Computed values

PET-MAD-S 1.6 (machine-learned potential) gives magnesium substituting for indium (site 1 of 3) in Pt3In2 (P63/mmc) (1 in 16) an energy of substitution of -0.46 eV.

MS0 predicts that silicon substituting for carbon in MgHf2C (R3m) (1 in 7) (remark: doubtful: it includes the strain energy of another functional's geometry) has an energy of substitution of 2.64 eV.

r2SCAN meta-GGA gives rhenium substituting for molybdenum in MoNi3 (P63/mmc) (1 in 6) an energy of substitution of 0.44 eV.

r²SCAN+D3(BJ) gives lead substituting for silicon in SiSTe (P-1) (1 in 12) (remark: doubtful: it includes the strain energy of another functional's geometry) an energy of substitution of 1.17 eV.

DFT (PBEsol) predicts that Al substituting for Pt in RuPt (P4/nmm) (1 in 16) has an energy of substitution of -1.61 eV.

vdW-DF-C09 gives tin substituting for platinum in PtSi2 (Pnnm) (1 in 8) (remark: doubtful: it includes the strain energy of another functional's geometry) an energy of substitution of 2.51 eV.

optPBE-vdW gives Si substituting for Al (4-fold site) in La2Ag4ZnAl3 (C222) (1 in 9) (remark: doubtful: it includes the strain energy of another functional's geometry) an energy of substitution of 0.12 eV.

DFT (PBEsol) predicts that hafnium substituting for copper in L12 PtCu3 (1 in 24) has an energy of substitution of -1.91 eV.

DFT-LDA gives silicon substituting for gallium (5-fold site) in KGa3 (F222) (1 in 18) (remark: doubtful: it includes the strain energy of another functional's geometry) an energy of substitution of 0.63 eV.

SevenNet-0 (machine-learned potential) predicts that phosphorus substituting for sulfur (next to 1 Ca and 3 Mo) in CaMo6S8 (R-3) (1 in 16) has an energy of substitution of 0.96 eV.

DFT (PBEsol) predicts that arsenic substituting for germanium (site 1 of 2) in Si3CGe2 (P3m1) (1 in 8) has an energy of substitution of -0.10 eV.

DFT-LDA predicts that In substituting for Sb (site 2 of 2) in GeSb2Te4 (R3m) (1 in 8) (remark: doubtful: it includes the strain energy of another functional's geometry) has an energy of substitution of -0.47 eV.

DFT (PBEsol) gives arsenic substituting for sulfur (next to 1 Mn and 2 Ni) in a sheet of MnNiS4 (1 in 24) an energy of substitution of 0.76 eV.

BLYP predicts that gallium substituting for chromium in C15 NbCr2 (Fd-3m) (1 in 16) (remark: doubtful: it includes the strain energy of another functional's geometry) has an energy of substitution of -0.32 eV.

DFT (PBEsol) predicts that arsenic substituting for phosphorus (site 5 of 5) in InGa2B2P5 (R3m) (1 in 15) has an energy of substitution of 0.64 eV.

PET-OMAD-S (machine-learned potential) gives tin substituting for indium (next to 2 P and 2 Sb) in In5P2AsSb2 (I-4m2) (1 in 25) an energy of substitution of 0.30 eV.

MACE-MPA-0 (machine-learned potential) predicts that Na substituting for Sr (20-fold site) in Sr3Pd7In2 (R-3m) (1 in 12) has an energy of substitution of 0.71 eV.

r²SCAN+rVV10 gives Se substituting for N in wurtzite AlN (P63mc) (1 in 24) (remark: doubtful: it includes the strain energy of another functional's geometry) an energy of substitution of 6.77 eV.

r2SCAN meta-GGA predicts that gold substituting for cadmium (site 1 of 7) in Cd7HgSe7Te (P3m1) (1 in 21) has an energy of substitution of 2.36 eV.

PET-OMat-S (machine-learned potential) gives As substituting for P (next to 3 Al and 1 Ga) in Ga2AlPSb2 (P1) (1 in 6) an energy of substitution of 0.06 eV.

HSE06 hybrid DFT gives beryllium substituting for tin in A15 Ta3Sn (1 in 8) an energy of substitution of 1.56 eV.

DFT (PBEsol) predicts that molybdenum substituting for vanadium in Nb6VAl (Pm-3) (1 in 4) has an energy of substitution of -0.19 eV.

HSE06 hybrid DFT predicts that Br substituting for O in Ni2GeO4 (Fd-3m) (1 in 16) (remark: doubtful: it includes the strain energy of another functional's geometry) has an energy of substitution of 5.43 eV.

r2SCAN meta-GGA gives lithium substituting for silver (4-fold site) in Sr2Ag3ZnAl4 (C222) (1 in 9) an energy of substitution of 0.35 eV.